Simulation summary

α-Al2O3 (R-3c), C on O's site next to Y on Al's site, charge 0, spin 1, about C1 symmetry, nucleus: O with 3 Al at 1.83 to 2.02 Å and 1 Y at 2.26 Å, 2.69 Å from the atom with the most spin | HSE06 | isotropic ¹⁷O HFCC -12.6 MHz | ¹⁷O dipolar hyperfine coupling T (A∥ = a_iso + 2T) -4.43 MHz | ¹⁷O quadrupolar coupling constant CQ 2.78 MHz | quadrupolar asymmetry parameter ηQ 0.76 | net unpaired spin inside the atomic Voronoi polyhedron 0.052 electrons | atomic s spin population ρs (PAW sphere) 0.003 electrons
monoclinic HfO2, Ba(Hf)-V(O) complex, charge -1, spin 1/2, on the O site with 3 Hf at a mean 2.08 Å, about C1 symmetry, nucleus: O with 4 Hf at 2.07 to 2.25 Å, 5.52 Å from the atom with the most spin | r²SCAN on HSE06 geometries (remark: in a test radical the isotropic part was over 25% off the all-electron value) | isotropic ¹⁷O HFCC -9.01 MHz | ¹⁷O dipolar hyperfine coupling T (A∥ = a_iso + 2T) -1.49 MHz